First-principles data

(0001) surface of ruthenium with all fcc hollow sites occupied by hydrogen atoms, reaction BuSH → SH* + C4H9* (BuSH = butanethiol), 1.01 nm² cell / rev-vdW-DF2//r2SCAN+rVV10 (remark: not checked against measurements) / reaction energy (from the separated reactants to the adsorbed products, with the surface annealed) 0.11 eV